Computed values

We ran HSE06 fit to orders, Monte Carlo on AgInCr4S8 (F-43m) and found that its Curie temperature T$_{C}$ from exchange parameters fitted to HSE06 energies of magnetic configurations is 104 K.
We ran DFT (r2SCAN) on cubic nickel diphosphide (Pa$\bar{3}$) and found that its bulk modulus is 157 GPa.
When lithium calcium aluminum fluoride (LiCAF) is calculated with r2SCAN+rVV10, the modulus of rigidity is 40 GPa and the tensile modulus is 102 GPa. In experiments on it, the Young's modulus is 110 GPa (single crystal).
We ran the RPA on a reaction (on r2SCAN's orbitals, with some energies from r2SCAN+rVV10) on TaO2 (Immm) (reaction: anode_Li) (remark: from its rivals) and found that its RPA average voltage vs. Li down to 0.05 V is 0.97 V.